First-principles data

| Formula | Space group | System | experimental value | Functional | Theoretical E_gap [eV] |
|---|---|---|---|---|---|
| MoSeTe | P-6m2, No. 187 | under biaxial strain of +2% in the (0001) plane | - | DFT-LDA | 0.32 |
| Mg6CdZnO8 | C2/m | +2.25% uniaxial strain along [100], other dimensions held | - | GGA-PBE | 2.38 |
| ilmenite NbLiO₃ | - | - | NbLiO3 (R3c): optical gap 3.8 eV (single crystal, onset of fundamental absorption, approximate) | GW (G₀W₀@PBEsol) | 5.78 |
| β-TaNO | P2₁/c, No. 14 | - | band gap 2.4 eV | r²SCAN | 2.32 |